First-principles data

Within HISS, missing O atom near the interface of a HfO2 film on GaAs(110) (located 3.2 Å into the amorphous HfO2 film from interface 1, the upper (110) GaAs surface, bonded to 4 Hf atoms) (remark: one site in one model; the same calculation in HSE06 missed its lab check) is found to have a +1/0 CTL relative to the GaAs VBM of 0.63 eV.
a Ga vacancy near the Al2O3/Ga-terminated GaAs(001) interface (9.0 Å into the GaAs from interface 2, the lower cation-terminated (001) face of GaAs against Al2O3, at a site bonded to 4 As) was studied in HISS (remark: one site in one model; the defect moves or rebonds away from this site; not converged with the cell's size; the same calculation in HSE06 missed its lab check), where its +1/-2 CTL relative to the GaAs VBM equals 0.61 eV.